Simulation summary

crystal; space group; case; method; remark; result; measured
monoclinic Ag2 O4 Si1 Zn1; Pc; -; HSE06; -; ΔEf -1.55 eV atom⁻¹; -
tetragonal In4 Sc1 Y3; P4/mmm; -; MACE-MPA-0 (machine-learned potential); -; "elastic tensor component C44 37.14 GPa; νH 0.366"; -
tetragonal Co1 Ni1 Pt4; P4/mmm; -; HSE06; -; "density of states within about 0.2 eV of the Fermi energy 0.346 states/eV per atom; spin polarisation of the electronic states near the Fermi level -16.44 %; maximum atom-resolved spin moment 2.402 μ_B"; -
monoclinic Co2 La2 Mg1; C2/m; -; PBEsol; doubtful: it relaxed to a cell whose proportions differ from the given one's by over 8%; volume per atom 21.0 Å³ per atom; -
SrLaAsSe; R3m; Bi substituting for Se, 1 in 7; HLE17; -; maximum atom-resolved spin moment 0.269 μ_B; -
triclinic Au1 O8 Rb1 S2; P1̄; -; HSE06; -; "calculated width of the largest electronic gap close to EF 3.646 eV; calculated gap between the highest occupied and lowest unoccupied levels 3.646 eV"; -
trigonal Ag2 Cr2 Se6 Ti1; P3̄1m; -; MACE-MPA-0 (machine-learned potential); -; ΔEf -0.53 eV atom⁻¹; -
tetragonal Ge2 Hf1 Ta2 Ti1; I4mm; point defect Pb(Ta), substituted fraction x = 1/10; SOGGA; doubtful: it includes the strain energy of another functional's geometry; substitutional energy 2.76 eV; -
cubic Cl6 Nb1 Rb2; Fm3̄m; -; SOGGA; -; density of states within about 0.4 eV of the Fermi energy 0.792 states/eV per atom; -
orthorhombic As1 In4 N1 P2; Pmm2; point defect S(N), substituted fraction x = 1/4; SG4; -; density of states within about 0.4 eV of the Fermi energy 0.117 states/eV per atom; -
hexagonal As2 Pd1 Y2; P6₃mc; point defect Ni(Pd), substituted fraction x = 1/8; PBEsol; -; density of states within about 0.4 eV of the Fermi energy 0.235 states/eV per atom; -
CuV2O6; P-1; (110) surface, 9.6 Å film; WC; -; ionization potential 7.80 eV; -
monoclinic C1 Hf4 N1 Zr4; C2/m; -; HSE06; -; ΔEf -0.59 eV atom⁻¹; -
γ-TiCu; P4/nmm; -; PBEsol; -; "lattice parameter along the a axis 3.078 Å; unit-cell parameter c 5.836 Å"; a = 3.108 Å (B11)
rhombohedral Cd1 Mg3 S6 Zn2; R3m; point defect v(Zn)⁰ (site 2 of 2), cell size N_atoms = 48; SCAN+rVV10; -; "total magnetization of the cell 1.974 μ_B; maximum atom-resolved spin moment 0.375 μ_B"; -
monoclinic F4 Fe1 Mg1; C2/c; -; PBEsol; without LO-TO splitting; highest-frequency Γ mode without LO–TO splitting 474 1/cm; -
monoclinic Ag2 Cr2 Mn1 S6; C2/m; -; PBEsol; -; maximum atom-resolved spin moment 2.933 μ_B; -
tetragonal Ag2 In1 Zr1; P4mm; point defect Ag(In)⁰, cell size N_atoms = 32; MGGAC; -; density of states within about 0.4 eV of the Fermi energy 0.616 states/eV per atom; -
S1 Sc2 Si1; -; (112̄0) slab, film thickness ~7 Å, {110}-oriented with respect to the parent cubic axes; r2SCAN; -; work function Φ 4.01 eV; -
cubic potassium hexabromoiridate(IV); -; -; HISS+SOC; -; density of states within about 0.2 eV of the Fermi energy 0.496 states/eV per atom; -
tetragonal ordered La₃In₀.₇₅Ga₀.₂₅; P4/mmm; -; r2SCAN; -; "lattice parameter along the a axis 5.036 Å; unit-cell parameter c 20.19 Å"; -
monoclinic Ag2 Pd5(001); C2/c; slab thickness = 10.7 Å; rev-vdW-DF2; -; work function Φ 4.96 eV; -
Sc4In3N7; Imm2; O substituting for N (site 3 of 7), 1 in 14; HSE06; doubtful: the k-mesh, or the interpolation on it, may be too coarse; calculated width of the largest electronic gap close to EF 2.175 eV; -
two-layer pseudowollastonite (calcium metasilicate); -; point defect Zr(Ca) (site 2 of 2), substituted fraction x = 1/6; r2SCAN; doubtful: two programs disagree under PBEsol; maximum atom-resolved spin moment 1.042 μ_B; -
tetragonal Cu2 Ge1 Mg1 Se4; I4̄2m; -; PET-OMat-S (machine-learned potential); -; volume per atom 23.3 Å³ per atom; -
orthorhombic cadmium telluride(010); Pbca; slab thickness = 13.8 Å; PBEsol; -; E_vac − E_CBM 3.95 eV; CdTe (zinc blende, F-43m): electron affinity 4.3 eV
tetragonal Ag1 Ca2 Ga1 Se4; I4̄2m; -; PBEsol; -; volume per atom 29.1 Å³ per atom; -
monoclinic C8 Mo1 Nb2 Ta5; C2/m; -; r2SCAN; -; "lattice parameter along the a axis 10.91 Å; unit-cell parameter b 6.301 Å; unit-cell parameter c 6.303 Å"; -
orthorhombic N3 Ta1 Zr1(100); Pnma; slab thickness = 11.4 Å; HSE06; -; ionization potential 6.07 eV; -
orthorhombic As2 Ti1 W1; Pmc2₁; -; LAK; -; density of states within about 0.4 eV of the Fermi energy 0.390 states/eV per atom; -
hexagonal Ir1 Ni2 Zn3 Zr3; P6̄2m; -; vdW-DF2; -; density of states within about 0.2 eV of the Fermi energy 0.781 states/eV per atom; -
hexagonal Ga3 Pt1 Sn2 Y3(101̄0); P6̄2m; slab thickness = 6.3 Å; r2SCAN; doubtful; work function Φ 3.49 eV; -